First-principles data

* CaMnF₆ [P312], neutral argon at an interstitial site (Arᵢ), 24-atom cell: LDA+U calculated maximum bandgap in the neighbourhood of the Fermi energy 3.271 eV, calculated occupied-unoccupied gap 3.271 eV
* ScRhTe [F-43m], Co substituting for Rh, 1 in 8: r²SCAN+rVV10 ΔE_sub 1.28 eV
* MgRuGa [I4mm], (110) slab, 13.5 Å film: LDA workfunction 4.45 eV
* Nb₂Co₅Ir [I4/mmm]: RPA@r²SCAN formation energy referenced to the Pm-3m phases of NbIr₃ and NbCo₃ 3.172 meV/atom
* TiAu₈ [I4/mmm]: optB88-vdW DOS near EF (about ±0.4 eV) 0.723 states/eV per atom
* Sr₂Pd₄SnGe₃ [P-4m2]: PBEsol cell volume per atom 20.1 Å³/atom
* Ti₂Ru [Fmmm]: MS0 DOS near EF (about ±0.4 eV) 0.998 states/eV per atom
* K₂PbO₂ [P-1], nitrogen incorporated on the oxygen sublattice (NO) (site 1 of 4), 1 in 16: HSE06 ΔE_sub 4.96 eV
* Mg₂ZnS₂Se [Cmc2₁], copper incorporated on the zinc sublattice (CuZn), 1 in 8: BLYP (remark: doubtful: it includes the strain energy of another functional's geometry) ΔE_sub 2.22 eV
* CeCoC₂ [Cc], (010) slab, 13.0 Å film: HSE06 calculated band gap 0.00 eV
* L12 TiRh₃: r2SCAN unit-cell edge length a 3.825 Å, D_calc 10.58 g/cc, mean nearest-neighbour distance 2.705 Å, Rh–neighbour distance averaged over the 12 closest atoms 2.705 Å; vs measured: a = 3.821 Å (AuCu3 type), density = 10.51 g/cm³
* Hf₂CoNi₃Si₄ [P-4m2], neutral vacancy on the hafnium sublattice (VHf), 40-atom cell, from the pure elements: r2SCAN ΔEf 4.09 eV